{"formula": "3C-SiC", "case": "vacant C lattice site, charge state +2", "xc": "HSE06 (partly with r2SCAN force constants) + T-matrix", "remark": "not checked against measurements; the defect's scattering is probably a little low; a charged defect's resonance can depend on the cell's size; from a small supercell, whose images affect the defect strongly; a lower structure may have been missed; this charge state may not be the stable one", "lowest resonant phonon-scattering frequency (sharp or broad, from the scattering phase shifts) [THz]": 5.7}
{"formula": "BN", "sg": "F-43m, #216", "case": "H_N, neutral charge state, relaxed off-site H configuration", "xc": "HSE06 (partly with r2SCAN force constants) + T-matrix", "remark": "not checked against measurements; from a small supercell, whose images affect the defect strongly; rough, as a distortion around the defect is nearly unstable", "lowest resonant phonon-scattering frequency (sharp or broad, from the scattering phase shifts) [THz]": 10}
{"formula": "sapphire (Al2O3)", "case": "K_Al, charge state -2, K relaxed off-center", "xc": "HSE06 (partly with r2SCAN force constants) + T-matrix", "remark": "not checked against measurements; the defect's scattering is probably a little low; a charged defect's resonance can depend on the cell's size", "lowest resonant phonon-scattering frequency (sharp or broad, from the scattering phase shifts) [THz]": 4.6}
{"formula": "wurtzite AlN", "sg": "P63mc, #186", "case": "Sb_Al, charge-neutral", "xc": "r2SCAN + T-matrix", "remark": "not checked against measurements", "lowest resonant phonon-scattering frequency (sharp or broad, from the scattering phase shifts) [THz]": 2.7}
{"formula": "β-Ga2O3", "sg": "C2/m, #12", "case": "Sb_Ga, defect with net charge +2 on a six-coordinate (octahedral) Ga site", "xc": "PBEsol (partly with r2SCAN force constants) + T-matrix", "remark": "not checked against measurements; the defect's scattering is probably a little low; a charged defect's resonance can depend on the cell's size", "lowest resonant phonon-scattering frequency (sharp or broad, from the scattering phase shifts) [THz]": 4.4}
{"formula": "cubic diamond (C)", "case": "Si_i, neutral defect with 2 unpaired electrons", "xc": "PBEsol (partly with r2SCAN force constants) + T-matrix", "remark": "not checked against measurements; leaves out scattering by the defect's spin or reorientation; from a small supercell, whose images affect the defect strongly", "lowest resonant phonon-scattering frequency (sharp or broad, from the scattering phase shifts) [THz]": 7.5}
{"formula": "diamond-cubic Ge", "sg": "Fd-3m", "case": "interstitial P, charge -1", "xc": "PBEsol (partly with r2SCAN force constants) + T-matrix", "remark": "not checked against measurements; rough, as its electronic state depends on the k-points; the host's gap nearly or wholly closes in this functional; rough, as an atom is too loosely held to be harmonic; sensitive to a small gap between the defect's levels", "lowest resonant phonon-scattering frequency (sharp or broad, from the scattering phase shifts) [THz]": 1.1}
{"formula": "ZnInGaO4", "sg": "R3m, #160", "case": "Sr_Zn, ordered model, charge q = 0", "xc": "r2SCAN + T-matrix", "remark": "not checked against measurements; the real, disordered material conducts heat much less well", "lowest resonant phonon-scattering frequency (sharp or broad, from the scattering phase shifts) [THz]": 2.1}